r2SCAN, averaged at 300 K predicts that Mg13O36Te6Zn5 (P1, No. 1) has an average hole effective mass of 6.66 m_0.

DFT (LDA) gives HfNaSe2 (P-3m1, No. 164) a cell volume per atom of 20.9 Å3/atom.

DFT-r2SCAN predicts that AlLi3P2 (P-4m2, No. 115) (temperature: 600, doping: 20) has an electron conductivity effective mass m*c (n = 10²⁰ cm⁻³, T = 600 K) of 0.67 m_0, a complexity factor (n-type, 10²⁰ carriers/cm³, 600 K) of 3.6, a doping-optimised n-type power factor along the most favourable axis at 600 K for a 10 fs scattering time of 58.5 μW/(cm K²), a hole conductivity effective mass m*c (p = 10²⁰ cm⁻³, T = 600 K) of 0.62 m_0, a p-type Nv*K* at 600 K and a carrier density of 10²⁰ cm⁻³ of 10.9 and a best-axis power factor S²σ at optimal hole doping at 600 K for a relaxation time of 10 fs of 116.8 μW/(cm K²).

DFT-PBE predicts that CaGa2P2 (R-3m, No. 166) has a D_calc of 3.74 g cm⁻³, a decomposition energy (negative if stable) of -32 meV atom⁻¹ and an E_coh of 3.52 eV atom⁻¹. Experiment gives CaGa2P2 (hexagonal, P63/mmc) a density of 3.853 g/cm³ (single crystal, 200 K, X-ray density).

r2SCAN, of the electrons alone, at long wavelengths predicts that ZrCl4 (I41/amd) has an optical anisotropy Δn of 0.178 and an index of refraction (n) of 2.145.

r2SCAN+rVV10 gives Cs2Ga2I3Br3 (R3m) a calculated bandgap of 2.52 eV.

anisotropic Eliashberg theory in PBEsol gives NaInPb6 (P-6m2) a Tc obtained by solving the anisotropic Eliashberg equations of 3.9 K.

DFT-r2SCAN predicts that RbLiCrO4 (P31c) has a calculated bandgap of 3.27 eV.